Simulation summary

rev-vdW-DF2 predicts that Pt on one Si site 5.4 Å below the Si-terminated C49-TiSi$_2$(021) surface (axes a < c < b) (remark: this method missed its lab check on pure metals; the real surface would probably be partly covered by its own adatoms) has a substitutional formation energy E$_{form}$ (Pt supplied by solid platinum, Si removed to solid silicon) of 0.40 eV.